DFT results

wurtzite GaN in P63mc, Ca on Ga's site next to S on N's site, charge +1, spin 1/2, about Cs symmetry, nucleus: N with 3 Ga at 1.95 to 2.02 Å and 1 Ca at 2.22 Å, with the most spin | HSE06 | ¹⁴N isotropic hyperfine coupling constant: 29.4 MHz | dipolar hyperfine coupling T of ¹⁴N (A∥ = A_iso + 2T): 36.1 MHz | C_Q(¹⁴N): 3.82 MHz | quadrupole asymmetry parameter: 0.06 | atomic spin population (Voronoi partitioning): 0.764 electrons | s contribution to the site's PAW-sphere spin magnetisation: 0.020 electrons
β-Si₃N₄, Bi substitutional on Si (BiSi), charge -2, spin 1/2, about Cs symmetry, nucleus: N with 3 Si at 1.73 to 1.77 Å, 3.06 Å from the atom with the most spin, mean of 2 alike | PBEsol on HSE06 geometries | ¹⁴N isotropic hyperfine coupling constant: 5.88 MHz | dipolar hyperfine coupling T of ¹⁴N (A∥ = A_iso + 2T): 1.17 MHz | C_Q(¹⁴N): -2.09 MHz | atomic spin population (Voronoi partitioning): 0.037 electrons